Crystal; Symmetry; Case; Functional; Remark; Result
Si3C; R3m; -; GGA-PBE; -; formation energy from the elements 0.29 eV atom⁻¹
ordered ZrW0.5Mo0.5S4; P3m1, #156; -; PBE+D3(BJ); -; "a-axis lattice constant 3.333 Å; cell length c 24.13 Å; density ρ 5.140 g/cc; average nearest-neighbor distance 2.484 Å; minimum first-shell coordination distance d_min of Zr 2.519 Å; d_max from Zr to its first coordination shell 2.527 Å"
GeBi2Te4; -; ultrathin sheet; vdW-DF-cx; doubtful; IP 5.32 eV
MoSSe; -; ultrathin sheet; r²SCAN+rVV10; -; mean 2D Young's modulus 122.6 N/m
PtNiGe2; Pmn2_1, #31; -1% uniaxial strain parallel to [010]; GGA-PBEsol; -; average volume per atom 14.7 A^3/atom
CoNiIn; P3m1, #156; -; DFT-LDA; -; "density of states within about 0.2 eV of the Fermi energy 1.155 states/eV per atom; spin polarization near the Fermi level -43.70 %; largest local magnetic moment (spin contribution) 0.855 μ_B"
ordered Ge0.2Si0.8; R3m, #160; -; SevenNet-0 (machine-learned potential); -; average volume per atom 21.0 A^3/atom
H2CoSeO5; C2/c; -3% biaxial strain in the (001) plane, other dimensions held; GGA-PBE; -; net magnetization 0.33 μB per atom